DFT results

1. InN, (112̄0) slab, thickness ~7 Å, Al replacing the outermost In atoms: GGA-PBEsol calculated bandgap energy 1.06 eV
2. La3YSc4O12 (space group Pm): HSEsol calculated bandgap energy 5.91 eV
3. InScAl₂O₆ (space group #14), (010) surface plane, t_film = 10.3 Å: r2SCAN+rVV10 calculated bandgap energy 2.64 eV
4. ZrSnS₄ (space group #10), 2D form, 2-layer stack: HSE06 hybrid DFT calculated bandgap energy 1.03 eV